| Compound | Symmetry | Method | Index of refraction along a at a wavelength of 589 nm | Refractive index at 589 nm for light polarized along b | RI at 589 nm (along c) |
|---|---|---|---|---|---|
| CmSb$_3$O$_9$ | Cmcm | r2SCAN shifted to the HSE06 gap | 1.93 | 1.99 | 2.02 |